Computed values

transition-state theory on HSE06-D3(BJ)//r²SCAN+rVV10 gives HfCl4 adsorbed on a full inhibitor layer of pivalic acid (bound by tBuCOOH + OH* → C5H9O2* + H2O; 3.3 per nm²), less one molecule per cell, on amorphous HfO2 with 6.7 OH per nm² (1.19 nm² cell) (remark: not checked against measurements; one patch of a glass that a learned potential made; with estimated vibrations) a Arrhenius activation energy of molecular desorption (250 °C) of 2.14 eV, a log10 of the rate constant of molecular desorption in s⁻¹ (150 °C) of -7.3, a log10 of the rate constant of molecular desorption in s⁻¹ (250 °C) of -2.4 and a log10 of the rate constant of molecular desorption in s⁻¹ (350 °C) of 0.9. transition-state theory on optB88-vdW//r²SCAN+rVV10 predicts that the reaction CCTBA → Co2(CO)5(C6H10)* + CO* (CCTBA = dicobalt hexacarbonyl tert-butylacetylene) at a full inhibitor layer of butanethiol (bound by BuSH → C4H9S* + ½ H2; 5.6 per nm²) on bare TiN(100) (1.78 nm² cell, gas at 10 Pa) (remark: not checked against measurements; from a constrained structure, not a true saddle; its electronic state is in doubt; the final products' energy is unknown; the reference layer relaxed to a lower form; with estimated vibrations) has a log10 of the net rate per site in s⁻¹, ignoring competing reactions (150 °C) of -72.7, a log10 of the net rate per site in s⁻¹, ignoring competing reactions (250 °C) of -59.2 and a log10 of the net rate per site in s⁻¹, ignoring competing reactions (350 °C) of -50.1. transition-state theory on ωB97M-V//r²SCAN+rVV10 gives the reaction O-[C5H10F3Si]* + HfCl4 → O-HfCl3* + [C5H10F3Si]Cl at a full inhibitor layer of (dimethylamino)dimethyl(3,3,3-trifluoropropyl)silane (bound by SiMe2(C2H4CF3)(NMe2) + H* → SiC5H10F3* + C2H7N; 2.1 per nm²), less one molecule per cell, on a-SiO₂ (4.1 OH/nm²) (A = 1.45 nm², P = 10 Pa) (remark: not checked against measurements; one patch of a glass that a learned potential made; the slab has a lower form; with estimated vibrations) a log10 of the rate constant of the reaction from the adsorbed state in s⁻¹ (250 °C) of 1.1. r²SCAN+rVV10 predicts that the reaction Hf(NMe2)4 → C8H23HfN4* + H* (by C-H scission; Hf(NMe2)4 = tetrakis(dimethylamido)hafnium) at a full inhibitor layer of acetone (bound by acetone → C3H5O* + ½ H2; 4.7 per nm²), less one molecule per cell, on bare tungsten(110) (lateral cell area: 1.48 nm²) has a Bader charge of the reacting W atom at the transition state of 0.27 e, a Bader charge of the reacting C atom at the transition state of 0.24 e and a Bader charge of the reacting H atom at the transition state of -0.24 e. r²SCAN+rVV10 predicts that an inhibitor layer of octylphosphonic acid (bound by OctPO3H2 → PC8H18O3* + ½ H2) on bare Ru(0001) (1.57 nm² cell) (remark: this method missed its lab check on layers' densities and losses) has a saturation coverage (until sites run out or further molecules gain over 2.0 eV less than the first) of 5.7 molecules per nm².